RPBE at r2SCAN's lattice run on bixbyite indium oxide, C substitutional on O paired with a Ti substitutional on In, charge state +1, C1 symmetry finished: bond length C-O (at the defect) = 1.511 Å